Computed values

Within DFT-r2SCAN, an O atom (bonded to 1 In and 3 Zn; 3.63 Å from the defect) at an O vacancy (charge +2; the missing O was bonded to 2 In and 2 Zn; nearest metals In at 2.2 Å, Zn at 2.3 Å, Zn at 2.4 Å, In at 2.6 Å and Zn at 3.4 Å) in a-InZnO (In:Zn = 1:2) (remark: such values missed their lab check; a learned potential made the glass; includes a lasting rearrangement of the glass) is found to have a NQCC C_Q for ¹⁷O of 2.83 MHz and an asymmetry parameter of the nuclear quadrupole interaction of 0.18.
An O atom (bonded to 2 Ga and 2 Zn at 1.87 to 2.27 Å) in amorphous In-Ga-Zn-O (In:Ga:Zn = 1:3:2) (defect-free, quenched sample 2) was studied in HSE06 on r2SCAN geometries (remark: such values missed their lab check; a learned potential made the glass; the sign means little, as η is near 1), where its NQCC C_Q for ¹⁷O equals 3.65 MHz.
An O atom (bonded to 1 In, 1 Ga and 2 Zn; 3.08 Å from the defect) at interstitial H (charge +1; as a hydroxyl; nearest metals Zn at 2.3 Å, Ga at 2.5 Å, Zn at 2.6 Å, Ga at 2.7 Å and Zn at 3.4 Å) in non-crystalline InGaZnO4 was studied in HSE06 on r2SCAN geometries (remark: such values missed their lab check; a learned potential made the glass), where its NQCC C_Q for ¹⁷O equals -3.04 MHz.
Within HSE06 on r2SCAN geometries, an O atom (bonded to 3 In at 2.06 to 2.10 Å) in amorphous In-Ga-Zn oxide (In:Ga:Zn = 10:1:1) (defect-free, quenched sample 1) (remark: such values missed their lab check; a learned potential made the glass) is found to have a NQCC C_Q for ¹⁷O of 5.96 MHz.